First-principles data

a Si dangling bond (backed by three O) with added Cl near the interface of nitrided SiO2 on Si(001), 5.9 Å into the amorphous SiO2 from interface 1
functional: r2SCAN
remark: one site in one model; shallow levels aren't counted; a lower structure may be missing
stable charge state throughout the Si band gap: 0.00 e